Simulation summary

Within r2SCAN, Y2PTe (space group C2/m) is found to have a unit-cell parameter a of 7.144 angstrom, a lattice constant b of 4.127 angstrom, a c of 7.435 angstrom, a calculated density of 5.380 g/cc, an average nearest-neighbor distance of 2.888 angstrom and a mean separation ⟨d⟩ between tellurium and its 6 closest neighbors of 3.135 angstrom. rock-salt CaSe (under uniaxial strain of +1.5% in the [111] direction) was studied in LDA, where its E_strain equals 1.241 meV atom⁻¹ and its uniaxial stress (tension positive) equals 1.124 GPa. Al3HgZn2Sc6 (space group Cmmm, #65) was studied in PET-OMAD-S (machine-learned potential), where its polycrystalline transverse sound velocity equals 2.821 km/s and its θD from the mean sound velocity equals 350.9 K. Ga4HgSb4Te (space group R3m, #160) was studied in r2SCAN, where its ΔHf equals -0.22 eV per atom.